Simulation summary

DFT (r2SCAN) run on Ti₆CN₅ [C2/m] finished: unscreened Drude plasma energy = 5.37 eV, smallest principal Drude plasma energy ħω_p = 4.37 eV, lowest bulk plasmon energy = 2.34 eV, photon-energy span of the clear window above the plasmon = 0.00 eV, plasmonic FOM (−Re ε/Im ε) at 633 nm = 2.1, total solar absorptance of an opaque surface = 32 %
DFT (r2SCAN) run on Sr₃Cu₆Ga₅ intermetallic [Immm] finished: unscreened Drude plasma energy = 4.31 eV, smallest principal Drude plasma energy ħω_p = 3.80 eV, lowest bulk plasmon energy = 12.15 eV, plasmonic FOM (−Re ε/Im ε) at 633 nm = 0.58, total solar absorptance of an opaque surface = 34 %, visible light transmission (VLT) through a 10 nm film = 34 %
DFT (r2SCAN) run on La2Rh4AuSb3 [P-4m2] finished: unscreened Drude plasma energy = 3.10 eV, smallest principal Drude plasma energy ħω_p = 2.18 eV, lowest bulk plasmon energy = 13.41 eV, total solar absorptance of an opaque surface = 47 %, visible light transmission (VLT) through a 10 nm film = 27 %, spectral width of the hyperbolic regime = 0.00 eV
DFT (r2SCAN) run on Hf₃Ni₂CuAl₃ intermetallic [P6̄2m] finished: unscreened Drude plasma energy = 3.12 eV, smallest principal Drude plasma energy ħω_p = 1.48 eV, lowest bulk plasmon energy = 16.55 eV, total solar absorptance of an opaque surface = 41 %, visible light transmission (VLT) through a 10 nm film = 16 %, spectral width of the hyperbolic regime = 0.26 eV
DFT (r2SCAN) run on ScRh₂Ga₃ intermetallic [Cmcm] finished: unscreened Drude plasma energy = 4.39 eV, smallest principal Drude plasma energy ħω_p = 3.49 eV, lowest bulk plasmon energy = 14.38 eV, plasmonic FOM (−Re ε/Im ε) at 633 nm = 0.35, total solar absorptance of an opaque surface = 42 %, visible light transmission (VLT) through a 10 nm film = 33 %
r2SCAN+rVV10 run on palladium rhodium selenide (Pd₃RhSe₈) [R3̄m] finished: unscreened Drude plasma energy = 2.24 eV, smallest principal Drude plasma energy ħω_p = 1.73 eV, lowest bulk plasmon energy = 19.93 eV, total solar absorptance of an opaque surface = 50 %, visible light transmission (VLT) through a 10 nm film = 24 %, spectral width of the hyperbolic regime = 0.00 eV
DFT (r2SCAN) run on Sc6SnAs2S3 [C2/m] finished: unscreened Drude plasma energy = 3.80 eV, smallest principal Drude plasma energy ħω_p = 3.65 eV, lowest bulk plasmon energy = 17.79 eV, total solar absorptance of an opaque surface = 57 %, visible light transmission (VLT) through a 10 nm film = 39 %, spectral width of the hyperbolic regime = 0.00 eV
DFT (r2SCAN) run on lanthanum yttrium germanide (LaY₂Ge₄) [Immm] finished: unscreened Drude plasma energy = 3.12 eV, smallest principal Drude plasma energy ħω_p = 2.08 eV, lowest bulk plasmon energy = 14.44 eV, total solar absorptance of an opaque surface = 47 %, visible light transmission (VLT) through a 10 nm film = 33 %, spectral width of the hyperbolic regime = 0.00 eV
DFT (r2SCAN) run on Hf₃B₂Bi [P6₃/mmc] finished: unscreened Drude plasma energy = 3.85 eV, smallest principal Drude plasma energy ħω_p = 2.65 eV, lowest bulk plasmon energy = 18.37 eV, plasmonic FOM (−Re ε/Im ε) at 633 nm = 0.17, total solar absorptance of an opaque surface = 44 %, visible light transmission (VLT) through a 10 nm film = 27 %
DFT (r2SCAN) run on tin tantalum niobium sulfide (Sn₂TaNbS₄) [P6̄m2] finished: unscreened Drude plasma energy = 4.21 eV, smallest principal Drude plasma energy ħω_p = 1.23 eV, lowest bulk plasmon energy = 20.29 eV, total solar absorptance of an opaque surface = 49 %, visible light transmission (VLT) through a 10 nm film = 46 %, spectral width of the hyperbolic regime = 0.56 eV
DFT (r2SCAN) run on LaAu₃Al intermetallic [P6₃/mmc] finished: unscreened Drude plasma energy = 4.45 eV, smallest principal Drude plasma energy ħω_p = 4.31 eV, lowest bulk plasmon energy = 11.17 eV, plasmonic FOM (−Re ε/Im ε) at 633 nm = 0.45, total solar absorptance of an opaque surface = 36 %, visible light transmission (VLT) through a 10 nm film = 29 %
DFT (r2SCAN) run on Sr₄Pt₂Ag intermetallic [R3̄m] finished: unscreened Drude plasma energy = 3.03 eV, lowest bulk plasmon energy = 9.97 eV, plasmonic FOM (−Re ε/Im ε) at 633 nm = 0.06, total solar absorptance of an opaque surface = 47 %, visible light transmission (VLT) through a 10 nm film = 38 %, spectral width of the hyperbolic regime = 0.00 eV
DFT (r2SCAN) run on HfZr₄Ag intermetallic [P4/mmm] finished: unscreened Drude plasma energy = 3.81 eV, smallest principal Drude plasma energy ħω_p = 2.80 eV, lowest bulk plasmon energy = 15.90 eV, plasmonic FOM (−Re ε/Im ε) at 633 nm = 0.32, total solar absorptance of an opaque surface = 37 %, visible light transmission (VLT) through a 10 nm film = 23 %
r2SCAN+rVV10 run on yttrium bismuthide [P6₃/mmc] finished: unscreened Drude plasma energy = 1.83 eV, smallest principal Drude plasma energy ħω_p = 1.55 eV, lowest bulk plasmon energy = 12.75 eV, total solar absorptance of an opaque surface = 60 %, visible light transmission (VLT) through a 10 nm film = 33 %, spectral width of the hyperbolic regime = 0.00 eV
DFT (r2SCAN) run on Y2MnAl3 [R-3m] finished: unscreened Drude plasma energy = 3.64 eV, smallest principal Drude plasma energy ħω_p = 3.47 eV, lowest bulk plasmon energy = 14.36 eV, plasmonic FOM (−Re ε/Im ε) at 633 nm = 0.22, total solar absorptance of an opaque surface = 42 %, visible light transmission (VLT) through a 10 nm film = 27 %
DFT (r2SCAN) run on Sr₂Pt₆GeSi [C2/m] finished: unscreened Drude plasma energy = 3.57 eV, smallest principal Drude plasma energy ħω_p = 3.19 eV, lowest bulk plasmon energy = 12.13 eV, plasmonic FOM (−Re ε/Im ε) at 633 nm = 0.02, total solar absorptance of an opaque surface = 44 %, visible light transmission (VLT) through a 10 nm film = 25 %